{"formula": "Zn2Ga2O5", "sg": "R3m", "xc": "DD-r2SCANH", "theoretical minimum vertical band gap [eV]": 4.030}